First-principles data

formula, space group, system, functional, remark, result
Ga2 Mg1 Zn6, Immm, -, SevenNet-0 (machine-learned potential), -, volume per atom 17.0 A^3/atom
Mg3HgTe2Se2, Cmm2, -, mBEEF, -, electron band mass 0.18 m0
Cs2 I4 Mg1, I4/mmm, "(100) facet, 11.6 Å film", PBEsol+D3, -, ionization energy 4.96 eV
Ge2 La3 Ni3, Cmcm, "(001) facet, 7.9 Å film", DFT-r2SCAN, -, E_surf 1.16 J/m^2
F1 Mn1 O3 Sr2, P4/nmm, "(100) facet, 7.6 Å film", DFT-HSE06, not the ground state, EA 2.81 eV
ZrSHBr, -, "neutral S-on-Br antisite in a sheet, 48-atom cell", HLE17, doubtful, WF 8.34 eV
CuFeSb, -, "(100) film, about 8 Å thick", DFT-PBEsol, -, WF 4.53 eV
Ga1 In5 Se5 Te1, -, "neutral indium monovacancy (site 3 of 5) in a sheet, 36-atom cell", BEEF-vdW, doubtful, WF 5.70 eV
Sc5Co4Cu, P4/mmm, "(101) surface, 12.0 Å film", DFT-r2SCAN, -, E_surf 2.22 J/m^2
Ni4 Pt5, C2/m, "(100) facet, 8.0 Å film", mBEEF, -, average DOS within approximately ±0.2 eV of the Fermi level 0.749 states/eV per atom; spin polarization ratio near the Fermi energy -36.42 %; largest atomic spin magnetic moment 1.179 μB
Ru3 Sc4 Si1, -, "(110) film, about 9 Å thick (on the ordered crystal's own axes), with Ir for the outermost Ru", HSE03, -, WF 4.17 eV
C1 Ti1 Zr1, C2/m, -, vdW-DF-cx, doubtful: it includes the strain energy of another functional's geometry, formation enthalpy -0.71 eV atom⁻¹